When tetragonal Ni₃Fe [I4/mmm, #139] is calculated with GGA-PBEsol, the crystallographic density Dx is 9.099 g/cm³, the ⟨dNN⟩ is 2.463 angstrom, the a is 3.483 angstrom, the lattice parameter c is 6.976 angstrom and the average Ni-site bond length (12 nearest neighbors) is 2.464 angstrom.

We ran r²SCAN on triclinic Ga₂Ag₂STe₃ [P1, #1] (ordered P1 structure with 58% unlike-atom pairs) and found that its crystallographic density Dx is 5.642 g/cm³, its ⟨dNN⟩ is 2.487 angstrom, its a is 7.424 angstrom, its lattice constant b is 7.510 angstrom and its lattice parameter c is 8.647 angstrom.

We ran r²SCAN+D3(BJ) on VMoSe4 [Cm] and found that its crystallographic density Dx is 6.434 g/cm³, its ⟨dNN⟩ is 2.483 angstrom, its a is 12.67 angstrom, its lattice constant b is 3.311 angstrom, its lattice parameter c is 5.759 angstrom and its β (conventional cell) is 98.66 °.

We ran r²SCAN on monoclinic In₂Au₆Co [C2/m, #12] and found that its crystallographic density Dx is 15.23 g/cm³, its ⟨dNN⟩ is 2.812 angstrom, its a is 9.476 angstrom, its lattice constant b is 3.963 angstrom, its lattice parameter c is 9.041 angstrom and its β (conventional cell) is 109.2 °.

When cubic ZnCo₂Fe [Fm3̄m, #225] is calculated with r²SCAN, the crystallographic density Dx is 8.718 g/cm³, the ⟨dNN⟩ is 2.455 angstrom, the a is 5.669 angstrom and the average Zn-site bond length (8 nearest neighbors) is 2.455 angstrom.

We ran GGA-PBEsol on PbSnO3 [R3c] (remark: doubtful) and found that its crystallographic density Dx is 9.155 g/cm³, its ⟨dNN⟩ is 2.148 angstrom, its a is 5.775 angstrom, its lattice parameter c is 14.09 angstrom and its average Sn-site bond length (6 nearest neighbors) is 2.071 angstrom. Experimentally, PbSnO3 (phase not stated) has a density of 8.1 g/cm³.

We ran HSE06+D3 on B1 magnesium telluride and found that its crystallographic density Dx is 4.943 g/cm³, its ⟨dNN⟩ is 2.944 angstrom, its a is 5.888 angstrom and its shortest Mg–X distance (X any atom) is 2.944 angstrom. Experimentally, MgTe (phase not stated) has a density of 3.86 g/cm³ (hexagonal).

When orthorhombic SnCaSb₂O₈ [Cmmm, #65] is calculated with r²SCAN, the crystallographic density Dx is 5.880 g/cm³, the ⟨dNN⟩ is 2.009 angstrom, the a is 6.665 angstrom, the lattice constant b is 7.013 angstrom, the lattice parameter c is 6.408 angstrom and the average Ca-site bond length (6 nearest neighbors) is 2.240 angstrom.

When monoclinic PdIrZr₄P₂ [Pm, #6] is calculated with r²SCAN, the crystallographic density Dx is 8.283 g/cm³, the ⟨dNN⟩ is 2.606 angstrom, the a is 5.369 angstrom, the lattice constant b is 3.774 angstrom, the lattice parameter c is 7.636 angstrom and the β (conventional cell) is 109.9 °.

We ran GGA-PBEsol on rhombohedral InZnPTe [R3m, #160] and found that its crystallographic density Dx is 5.311 g/cm³, its ⟨dNN⟩ is 2.455 angstrom, its a is 4.209 angstrom, its lattice parameter c is 20.72 angstrom and its average Te-site bond length (4 nearest neighbors) is 2.673 angstrom.

When trigonal PtNb₃S₈ [P3̄m1, #164] is calculated with r²SCAN+D3(BJ), the crystallographic density Dx is 5.231 g/cm³, the ⟨dNN⟩ is 2.451 angstrom, the a is 3.415 angstrom, the lattice parameter c is 22.96 angstrom and the average Nb-site bond length (6 nearest neighbors) is 2.480 angstrom.

When rhombohedral Ta₃VC₃Si [R3m, #160] is calculated with r²SCAN, the crystallographic density Dx is 11.37 g/cm³, the ⟨dNN⟩ is 2.231 angstrom, the a is 3.076 angstrom, the lattice parameter c is 35.19 angstrom and the average V-site bond length (6 nearest neighbors) is 2.134 angstrom.

When Hf2Nb2C3 [C2/m] is calculated with r²SCAN, the crystallographic density Dx is 10.26 g/cm³, the ⟨dNN⟩ is 2.199 angstrom, the a is 10.80 angstrom, the lattice constant b is 3.234 angstrom, the lattice parameter c is 5.508 angstrom and the β (conventional cell) is 103.1 °.

When orthorhombic NiScO₃ [Pnma, #62] (AFM stacking of FM (010) layers) is calculated with r²SCAN, the crystallographic density Dx is 5.267 g/cm³ and the ⟨dNN⟩ is 1.930 angstrom.

We ran r²SCAN on tetragonal YLa₂O₂ [I4/mmm, #139] and found that its crystallographic density Dx is 4.495 g/cm³, its ⟨dNN⟩ is 2.703 angstrom, its a is 4.051 angstrom, its lattice parameter c is 17.95 angstrom and its average Y-site bond length (20 nearest neighbors) is 4.517 angstrom.

When tetragonal Al₄NiCoW₂ [P4/mmm, #123] is calculated with r²SCAN, the crystallographic density Dx is 9.199 g/cm³, the ⟨dNN⟩ is 2.527 angstrom, the a is 3.830 angstrom, the lattice parameter c is 7.300 angstrom and the average W-site bond length (8 nearest neighbors) is 2.773 angstrom.